Computed values

With r²SCAN+rVV10, we obtain for a neutral Sn atom on Ga's site in clean GaN(000-1)-2×2 with Ga adatoms (1.05 nm² cell) (remark: the polar slab has an unscreened field; the reference has a trapped carrier, so it depends on that one's depth) a Bader charge of the Sn atom (in an adatom's place) of 1.26 e, a Bader charge of the Sn atom in the second atomic layer of 2.06 e, a net Bader charge of the tin atom in the fourth atomic layer of 2.04 e and a Sn Bader charge, sixth atomic layer of 2.05 e.
With r²SCAN+rVV10, we obtain for a top Sn atom (originally bonded to 6 F) carrying 2 N2H4 on SnF4(001) (1.65 nm² cell) a Bader charge of the Sn atom of 2.62 e, a sum of the Bader charges of the ligands of 0.67 e, a Sn atom outward displacement of 1.40 Å, a minimum Sn-surface bond length of 2.04 Å and a number of unbroken bonds between the Sn atom and the surface of 2.